Computed values

monoclinic Ba2Mn(HPO4)2(H2PO4)2 in P21/c by r2SCAN+U+rVV10 (remark: the magnetic order is undecided) → total magnetic moment per atom 0.17 μB/atom
orthorhombic MnSnCl4 in Fdd2 by r2SCAN+U+rVV10 → total magnetic moment per atom 0.00 μB/atom
rhombohedral ScTeI in R3m by r2SCAN+rVV10 → total magnetic moment per atom 0.00 μB/atom
Rh13Cu2 in I4/mmm by DFT (r2SCAN) → total magnetic moment per atom 0.00 μB/atom
GdPtSi in P-6m2 by DFT (r2SCAN) → total magnetic moment per atom 2.44 μB/atom
Cs2NiO2 in I4/mmm by r2SCAN+rVV10 → total magnetic moment per atom 0.00 μB/atom
monoclinic BaMgTe2 in P21/c by r2SCAN+rVV10 → total magnetic moment per atom 0.00 μB/atom
hexagonal CsKFe4O7 in P63mc by DFT (r2SCAN) → total magnetic moment per atom 0.00 μB/atom
hexagonal LaIn2 in P6/mmm by DFT (r2SCAN) → total magnetic moment per atom 0.00 μB/atom
perovskite BaUS3 by r2SCAN+rVV10 (remark: the magnetic order is undecided) → total magnetic moment per atom 0.40 μB/atom
Mg7Fe3O10 in C2/m by r2SCAN+U (remark: the magnetic order is undecided) → total magnetic moment per atom 0.25 μB/atom
trigonal Cu2MgS2 in P-3m1 by r2SCAN+rVV10 → total magnetic moment per atom 0.00 μB/atom
cubic Mg2CrO4 in Fd-3m by r2SCAN+U → total magnetic moment per atom 0.00 μB/atom
orthorhombic LaRuIr2Si2 in Imma by DFT (r2SCAN) → total magnetic moment per atom 0.03 μB/atom
trigonal Ti4Co9Be5 in P-3m1 by DFT (r2SCAN) → total magnetic moment per atom 0.00 μB/atom
trigonal TaMoCN in P3m1 by DFT (PBE) → total magnetic moment per atom 0.00 μB/atom